[r2SCAN+rVV10] hydroxylated α-cristobalite SiO2(101) (single silanols, 4.9 OH/nm²), O atom (in Cl3H2HfO3Si; bonded to H and Si; accepting an H bond from O, donating an H bond to O; one of 2 alike) of the adsorbed product of the step Si-O-H* + HfCl4 → Si-O-HfCl3* + HCl (earlier: SiCl4 binds at O-H and loses Cl as HCl, then H2O replaces the grafted group's Cl with OH, releasing HCl (three times)), coverage 0.61 × 10¹⁴ cm⁻² (remark: the product may have lower forms): bond length d(O-H) = 0.98 Å, bond length d(O-Si) = 1.63 Å, H···acceptor distance of the hydrogen bond accepted from O = 1.93 Å, r(H···O) as hydrogen-bond donor = 1.71 Å, height relative to the topmost heavy atom of the surface before adsorption = 1.2 Å
[r2SCAN+rVV10] bare, unpassivated (0001) surface of the α polymorph of Al2O3, surface O atom (bonded to H and 3 Al; 0.1 Å below the adsorbate-free surface's top heavy atom) beside reacted HI (split into I (on Al) and H (on O)), coverage 0.73 × 10¹⁴ cm⁻² (remark: other products may be lower): bond length d(O-H) = 0.97 Å, minimum bond distance r_min(O–Al) = 1.87 Å, maximum O–Al bond length = 2.09 Å